First-principles data

| formula | space group | system | method | Seebeck coefficient at 300 K and a carrier concentration of 1e+18 cm⁻³ [uV/K] | Seebeck coefficient at 300 K and a carrier concentration of 1e+19 cm⁻³ [uV/K] | Seebeck coefficient at 300 K and a carrier concentration of 1e+20 cm⁻³ [uV/K] |
|---|---|---|---|---|---|---|
| Cu2InAlSe2S2 | P1 | CB electrons | HSE06 + SOC | -276 | -108 | -29 |